Calculated properties

C14 V2Zr, (10-10) surface, 13.4 Å film
functional: HSE06
remark: doubtful: it includes the strain energy of another functional's geometry
specific surface energy: 1.9 J/m²

orthorhombic sodium aluminum tetrafluoride (NaAlF4) (Cmcm, orthorhombic), (1 1 0) surface, 7.1 Å film
functional: PBEsol
specific surface energy: 0.5 J/m²

Fe4Co (Fmmm), (010) surface, 5.9 Å film
functional: optB88-vdW
remark: doubtful: it includes the strain energy of another functional's geometry
specific surface energy: 2.8 J/m²

FePtPdNi (I-4m2), (100) surface, 5.7 Å film
functional: PET-OMat-S (machine-learned potential)
specific surface energy: 2.0 J/m²

hexagonal IrLa (P63/mmc, hexagonal), (10-10) surface, 11.5 Å film
functional: PET-OMAD-S (machine-learned potential)
specific surface energy: 1.0 J/m²

tetragonal Rh2LaSbAs (P4/nmm, tetragonal), (1 0 0) surface, 6.6 Å film
functional: MS1
remark: doubtful: it includes the strain energy of another functional's geometry
specific surface energy: 1.2 J/m²

trigonal SnCsSbBr6 (P312, trigonal), (11-20) surface, 11.2 Å film
functional: PET-OMAD-S (machine-learned potential)
specific surface energy: 0.1 J/m²

orthorhombic GaFrP (Immm, orthorhombic), (1 0 0) surface, 3.9 Å film
functional: PET-MAD-S 1.6 (machine-learned potential)
specific surface energy: 0.5 J/m²

KScRu2O6 (Imm2), (100) surface, 11.3 Å film
functional: HSE06
remark: doubtful: it includes the strain energy of another functional's geometry
specific surface energy: 1.0 J/m²

orthorhombic PtTa (Pmma, orthorhombic), (0 0 1) surface, 19.9 Å film
functional: EAM (force field)
specific surface energy: 2.3 J/m²

hexagonal AuTi6As2 (P-62m, hexagonal), (10-10) surface, 18.2 Å film
functional: PET-MAD-S 1.6 (machine-learned potential)
specific surface energy: 1.9 J/m²

tetragonal MoTa7 (I4/mmm, tetragonal), (1 0 0) surface, 6.9 Å film
functional: r2SCAN
specific surface energy: 2.6 J/m²

tetragonal GaIn4As5 (I-4, tetragonal), (1 0 0) surface, 4.7 Å film
functional: r2SCAN
specific surface energy: 1.0 J/m²

orthorhombic PtYbGe (Pnma, orthorhombic), (0 0 1) surface, 14.9 Å film
functional: r2SCAN
specific surface energy: 1.5 J/m²

RbPdF6 (R-3m), (11-20) surface, 7.7 Å film
functional: r2SCAN+rVV10
specific surface energy: 0.2 J/m²

orthorhombic PtTe5 (Cmmm, orthorhombic), (1 0 0) surface, 6.2 Å film
functional: PET-MAD-S 1.6 (machine-learned potential)
specific surface energy: 0.6 J/m²

ZrCoPt2 (I4/mmm), (100) surface, 3.9 Å film
functional: EAM (force field)
specific surface energy: 2.2 J/m²

rhombohedral CuSr2Ba (R-3m, rhombohedral), (11-20) surface, 6.5 Å film
functional: r2SCAN
specific surface energy: 0.5 J/m²

ScMnRuSi2 (I-4m2), (100) surface, 5.8 Å film
functional: HSEsol
remark: doubtful: it includes the strain energy of another functional's geometry
specific surface energy: 2.2 J/m²

MgFeF4 (C2/c), (001) surface, 5.3 Å film
functional: BEEF-vdW
remark: doubtful: it includes the strain energy of another functional's geometry
specific surface energy: 0.6 J/m²

rutile magnesium difluoride (P42/mnm, tetragonal), (1 1 0) surface, 13.1 Å film
functional: r2SCAN+D4
specific surface energy: 0.9 J/m²

monoclinic Au6Zr2Sc (C2/m, monoclinic), (0 1 0) surface, 15.3 Å film
functional: HISS
remark: doubtful: it includes the strain energy of another functional's geometry
specific surface energy: 1.1 J/m²

ScCr2Te4 (C2/m), (010) surface, 9.9 Å film
functional: PBEsol
specific surface energy: 0.7 J/m²

Hf2PtAu (P21/m), (001) surface, 12.6 Å film
functional: HSE06
remark: doubtful: it includes the strain energy of another functional's geometry
specific surface energy: 1.7 J/m²

Pb2CdSn2S5 (R-3m), (11-20) surface, 8.1 Å film
functional: PBEsol
specific surface energy: 0.3 J/m²

La4GaSb (C2/c), (100) surface, 12.3 Å film
functional: rev-vdW-DF2
remark: doubtful: it includes the strain energy of another functional's geometry
specific surface energy: 1.1 J/m²

Na5Cl4Br (C2/m), (010) surface, 6.0 Å film
functional: PBEsol+D3(BJ)
remark: doubtful: it includes the strain energy of another functional's geometry
specific surface energy: 0.5 J/m²

post-perovskite magnesium metagermanate, (1 1 0) surface, 10.8 Å film
functional: r2SCAN+rVV10
remark: doubtful: it includes the strain energy of another functional's geometry
specific surface energy: 2.1 J/m²

Ba2CaSeO6 (Fm-3m), (110) surface, 11.5 Å film
functional: LDA
remark: doubtful: it includes the strain energy of another functional's geometry
specific surface energy: 1.3 J/m²

orthorhombic ZnMgO2 (Pmma, orthorhombic), (1 0 0) surface, 10.6 Å film
functional: r2SCAN
specific surface energy: 1.0 J/m²

monoclinic Ga2V2Nb (C2/m, monoclinic), (0 0 1) surface, 9.7 Å film
functional: HSE06
remark: doubtful: it includes the strain energy of another functional's geometry
specific surface energy: 1.6 J/m²

orthorhombic Cu2Sr3Ge3 (Cmcm, orthorhombic), (0 0 1) surface, 7.9 Å film
functional: PBEsol
specific surface energy: 1.0 J/m²